Calculated properties

Task: estimate the rigid-ion Morse (force field) result for Ba2 O6 Sn1 Zr1 (space group R-3, rhombohedral) (remark: doubtful).
Answer: mixing energy relative to BaSnO3 and BaZrO3 in the R-3c structure -0.746 meV/atom